Computed values

We ran GGA-PBEsol on Mo2CoS4 in C2/m and found that its electronic density of states near the Fermi level (within about 0.2 eV) is 0.535 states/eV per atom.
We ran vdW-DF-C09 on a (110) surface slab of Ag1 Cd1 Li2 (approx. thickness 9 Å, Cu instead of the outermost Ag) and found that its electronic density of states near the Fermi level (within about 0.2 eV) is 0.525 states/eV per atom.
When NbSTe in R3m is calculated with PBE+D3(BJ), the electronic density of states near the Fermi level (within about 0.2 eV) is 1.045 states/eV per atom and the Fermi velocity averaged over the Fermi surface is 2.088 10⁵ m/s.
We ran GGA-PBEsol on a (110)-oriented surface of ordered Hf0.8Zr0.2C in C2/m (12.3 Å slab) and found that its electronic density of states near the Fermi level (within about 0.2 eV) is 0.195 states/eV per atom.
We ran r2SCAN+rVV10 on TaMoSe2S2 in Cm and found that its electronic density of states near the Fermi level (within about 0.2 eV) is 0.462 states/eV per atom.
We ran r²SCAN on a (100)-oriented surface of Hg1 Mg2 in Pnma (6.1 Å slab) and found that its electronic density of states near the Fermi level (within about 0.2 eV) is 0.367 states/eV per atom.
We ran GGA-PBEsol on a (0001)-oriented surface of C40 tantalum disilicide in P6422 (8.7 Å slab) and found that its electronic density of states near the Fermi level (within about 0.2 eV) is 0.735 states/eV per atom.
We ran LDA on a (11-20)-oriented surface of Al4 Au1 Pd1 in R-3m (4.2 Å slab) and found that its electronic density of states near the Fermi level (within about 0.2 eV) is 0.630 states/eV per atom.
We ran GGA-PBEsol on a (110) surface slab of Ir1 Ru1 (~8 Å slab cut parallel to {100} of the cubic parent structure, with Ni occupying the outermost Ir sites) and found that its electronic density of states near the Fermi level (within about 0.2 eV) is 1.438 states/eV per atom.
When C2 Ti1 W1 in R-3m is calculated with GGA-PBE, the electronic density of states near the Fermi level (within about 0.2 eV) is 0.325 states/eV per atom and the Fermi velocity averaged over the Fermi surface is 5.794 10⁵ m/s.
We ran GGA-PBE on a (111) surface slab of Ni1 Ti2 (approx. thickness 10 Å, Ta instead of the outermost Ti) and found that its electronic density of states near the Fermi level (within about 0.2 eV) is 1.634 states/eV per atom, its spin polarization P close to the Fermi level is 9.31 % and its maximum atom-resolved spin moment is 0.349 Bohr magnetons.
We ran GGA-PBEsol on a (11-20)-oriented surface of Ni2 Pt1 Si6 in P-3m1 (7.9 Å slab) and found that its electronic density of states near the Fermi level (within about 0.2 eV) is 0.259 states/eV per atom.
When a (001)-oriented surface of Bi2 In2 Ni3 in C2/m (15.4 Å slab) is calculated with GGA-PBEsol, the electronic density of states near the Fermi level (within about 0.2 eV) is 0.502 states/eV per atom.
We ran RPBE on a (10-10)-oriented surface of hcp ruthenium (14.1 Å slab) and found that its electronic density of states near the Fermi level (within about 0.2 eV) is 1.298 states/eV per atom.
When NbWCN in P3m1 is calculated with GGA-PBEsol, the electronic density of states near the Fermi level (within about 0.2 eV) is 0.150 states/eV per atom.
When a (001)-oriented surface of Cu3 Ni2 in C2/m (8.0 Å slab) is calculated with GGA-PBE (remark: doubtful), the electronic density of states near the Fermi level (within about 0.2 eV) is 1.068 states/eV per atom.
We ran GGA-PBE on a (111)-oriented surface of cesium hexachloroiridate(IV) in Fm-3m (5.8 Å slab) and found that its electronic density of states near the Fermi level (within about 0.2 eV) is 0.789 states/eV per atom, its spin polarization P close to the Fermi level is -88.69 % and its maximum atom-resolved spin moment is 0.561 Bohr magnetons.
We ran LDA on a (11-20)-oriented surface of Hf1 N2 Nb1 in P-3m1 (7.5 Å slab) and found that its electronic density of states near the Fermi level (within about 0.2 eV) is 0.692 states/eV per atom.
We ran GGA-PBE on the (110) surface of WMoSi4 in C2/m (8.9 Å film) and found that its electronic density of states near the Fermi level (within about 0.2 eV) is 0.476 states/eV per atom.
We ran GGA-PBE on a (001)-oriented surface of MoPt2-type VPt2 in Immm (4.2 Å slab) and found that its electronic density of states near the Fermi level (within about 0.2 eV) is 1.884 states/eV per atom.
We ran GGA-PBE on a (001)-oriented surface of C54-titanium disilicide (10.7 Å slab) and found that its electronic density of states near the Fermi level (within about 0.2 eV) is 0.588 states/eV per atom.
When the (100) surface of HfWNi4 in C2/m (15.6 Å film) is calculated with GGA-PBE, the electronic density of states near the Fermi level (within about 0.2 eV) is 0.625 states/eV per atom.
We ran LDA on a (010) film of WMo (about 9 Å thick ({110} on the underlying cubic axes), with Ta for the outermost Mo) and found that its electronic density of states near the Fermi level (within about 0.2 eV) is 0.697 states/eV per atom.
When a (0001)-oriented surface of 4H-copper in P63/mmc (14.5 Å slab) is calculated with PW91, the electronic density of states near the Fermi level (within about 0.2 eV) is 0.325 states/eV per atom.